DFT results

Nb$_2$MgO$_5$ (space group Cmcm, #63) by LDA -> N(E) within ~0.4 eV of E$_F$ 0.326 states/eV per atom
Ta$_5$Zr$_3$N$_6$ (space group C2/m, #12) by PBEsol -> N(E) within ~0.4 eV of E$_F$ 0.439 states/eV per atom, polycrystalline shear modulus in the Voigt-Reuss-Hill approximation 130.8 GPa, E$_{Hill}$ 339.8 GPa, Voigt-Reuss-Hill Poisson ratio ν$_{VRH}$ 0.299, polycrystalline P-wave velocity 6.109 km s⁻¹, speed of sound (shear waves, polycrystal) 3.273 km s⁻¹
Hf3Zr2MnGaSb2 (space group Amm2), spins alternating (100) planes by PBEsol -> N(E) within ~0.4 eV of E$_F$ 0.680 states/eV per atom, highest spin moment of any atom 3.596 Bohr magnetons, total energy relative to the ferromagnetically initialized calculation 96.11 meV per Mn atom
NiCoPd$_2$Sb$_8$ (space group P$\bar{1}$, #2), +1.5% biaxial (001) strain at constant perpendicular cell length by HSE06 -> N(E) within ~0.4 eV of E$_F$ 0.346 states/eV per atom, strain-induced change in total energy 7.117 meV/atom, mean in-plane stress σ$_∥$ (positive = tensile) 3.344 GPa